Formula	Symmetry	System	Theory	Result
Sn2GeS6	#162	(0001)-oriented surface, against: ZnO	band alignment in G0W0 (on r2SCAN's bands)	G₀W₀ ionisation potential (IP) 7.67 eV; electron affinity χ at the G_0W_0 level 5.34 eV; G₀W₀ CBO vs. ZnO -0.71 eV; G0W0 valence band offset (hole barrier) from ZnO 0.14 eV; minimum carrier injection barrier from ZnO in G0W0 -0.71 eV
TlBO3	#167	(10-14)-oriented surface	band alignment in G0W0 (on r2SCAN's bands)	G₀W₀ ionisation potential (IP) 8.25 eV